compound & system & functional & remark & fluorine binding energy relative to the interstitial 5.3 Å inside amorphous SiO$_2$, with the Fermi level at the Si$_{0.5}$Ge$_{0.5}$ valence band maximum (positive if bound) [eV] & F passivation (binding) energy vs. interstitial F at 5.3 Å depth in amorphous SiO$_2$, E$_F$ − E$_V$ = E$_g$/2 in Si$_{0.5}$Ge$_{0.5}$, positive if bound [eV] & F binding energy (positive if bound) relative to interstitial F 5.3 Å into amorphous SiO$_2$, Fermi level at the CBM of Si$_{0.5}$Ge$_{0.5}$ [eV] \\
\hline
Si dangling bond (backed by three O) with added F near the interface of SiO2 on Si0.5Ge0.5(001) strained to Si & depth in a-SiO$_2$ = 3.2 Å, relative to interface 2 & r2SCAN meta-GGA & one site in one model; the site was built around H, so may be tight; a lower structure may be missing; not checked against measurements & 3.58 & 3.37 & 3.16 \\